DFT results

SevenNet-0 (machine-learned potential) run on A15 Mo3Re finished: E_f = -0.10 eV/atom
TPSS run on Ba2CuO3 (barium copper oxide) in Immm, No. 71, neutral Ba vacancy defect, calculated in a cell of 30 atoms finished: density of states within about 0.4 eV of the Fermi energy = 0.204 states/eV per atom
DFT (LDA) run on Ca3Cl2Cu2O4 in I4/mmm, No. 139, neutral O vacancy defect, calculated in a cell of 44 atoms finished: density of states within about 0.4 eV of the Fermi energy = 0.128 states/eV per atom
PBE+D3 run on cubic perovskite CdCsF3 in Pm-3m, No. 221 finished: computed largest gap near EF = 3.368 eV, computed energy gap between occupied and unoccupied states = 3.368 eV
PBE+D3(BJ) run on Mo2S3Se in P-1, No. 2, In incorporated on the Mo sublattice (next to 4 S and 2 Se), 1-in-8 replacement finished: cell parameter a = 3.221 angstrom, unit-cell parameter b = 5.649 angstrom, unit cell dimension c = 12.57 angstrom, average distance from the dopant site to its 6 nearest neighbors = 2.592 angstrom, per-atom volume change ΔV/V0 = 3.194 %
DFT-PBEsol run on YSc3O6 (yttrium scandium oxide) in R3, No. 146, neutral Sc vacancy defect (site 1 of 3), calculated in a cell of 40 atoms finished: total spin magnetic moment of the cell = 3 μ_B, maximum local spin moment = 0.469 μ_B
DFT-r2SCAN run on Hf3TiNb2N6 (hafnium titanium niobium nitride) in C2/m, No. 12, (1 0 0) surface, film thickness 6.7 Å finished: E_vac − EF = 2.26 eV
PBEsol+SOC run on Ta-Al compound TaAl3, (100) thin film, approximately 8 Å thick finished: density of states within about 0.2 eV of the Fermi energy = 0.524 states/eV per atom
DFT-PBE run on Sr2HfTiO6 (strontium hafnium titanium oxide) in I4/m, No. 87 finished: direction-averaged optical dielectric constant = 5.196
DFT-PBE run on SnSi (tin silicide) in Pmma, No. 51 finished: density of states within about 0.2 eV of the Fermi energy = 0.130 states/eV per atom
MACE-MPA-0 (machine-learned potential) run on TiNiCu in I4mm, (110) surface, 4.4 Å film finished: γ_surf = 1.59 J m⁻²
DFT-PBEsol run on Cd2Zn3S5 (cadmium zinc sulfide) in R3m, No. 160, (11-20) surface, film thickness 7.8 Å finished: EA = 3.96 eV
HSE06@PBE run on Al2PSb in R3m, No. 160, neutral P-on-Al antisite defect (next to 1 P and 3 Sb), calculated in a cell of 28 atoms (remark: doubtful) finished: computed largest gap near EF = 0.636 eV
DFT-PBE run on lautite (CuAsS) in Pnma, Al substituting for As, 1 in 8 finished: density of states within about 0.4 eV of the Fermi energy = 0.165 states/eV per atom
DFT-PBEsol run on Ca4Sb2Se in P-6m2, No. 187, (11-20) surface, film thickness 5.0 Å finished: IP = 3.12 eV
DFT-PBE run on VCo2NiSi2 (vanadium cobalt nickel silicide) in Pmn2_1, No. 31, (1 0 0) surface, film thickness 5.4 Å finished: density of states within about 0.2 eV of the Fermi energy = 0.957 states/eV per atom
DFT-r2SCAN run on AgScS2 in R3m, Sb substituting for S (6-fold site), 1 in 14 finished: total spin magnetic moment of the cell = 1.001 μ_B, maximum local spin moment = 0.198 μ_B
DFT-PBE run on WGeSi in I4mm, In substituting for Si, 1 in 9 (remark: doubtful: it includes the strain energy of another functional's geometry) finished: ΔE_sub = 1.75 eV
PET-MAD-S 1.6 (machine-learned potential) run on hexagonal SeZn, (10-10) surface, film thickness 3.4 Å finished: γ_surf = 0.33 J m⁻² [expt.: SeZn (F-43m): surface energy = 0.6 J/m² ((110) face, fracture energy, fracture experiments)]
DFT-PBEsol run on CoPd in P-6m2, (11-20) surface, 4.0 Å film finished: net spin moment = 1.15 Bohr magnetons per atom
DFT-HSE06 run on Pb3S2Se in Immm, No. 71 finished: computed largest gap near EF = 0.673 eV, computed energy gap between occupied and unoccupied states = 0.673 eV
DFT (LDA) run on rutile-type O2Si, (1 1 0) surface, film thickness 11.8 Å finished: EA = 4.32 eV [expt.: O2Si (amorphous): electron affinity = 0.9 eV (298 K)]
DFT-r2SCAN run on In, (111) thin film, approximately 10 Å thick, with Sr on the outermost In sites (remark: doubtful) finished: density of states within about 0.2 eV of the Fermi energy = 0.834 states/eV per atom
DFT-PBE run on Ta2W3N5 in P-6m2, C substituting for N (next to 6 Ta), 6.67% C finished: cell parameter a = 2.912 angstrom, unit cell dimension c = 14.48 angstrom, average distance from the dopant site to its 6 nearest neighbors = 2.221 angstrom, per-atom volume change ΔV/V0 = 0.289 %